According to DFT-r2SCAN, Hf$_{2}$V$_{2}$CN$_{3}$ (space group C2/m, #12) (+3% biaxial strain in the (100) plane) has an a-axis length of 10.13 Å, a unit-cell parameter b of 3.187 Å, a c-axis length of 5.466 Å, a crystallographic density D$_{x}$ of 9.806 g/cm³, an avg. NN distance r$_{NN}$ of 2.099 Å and a min. V–1NN distance of 2.039 Å.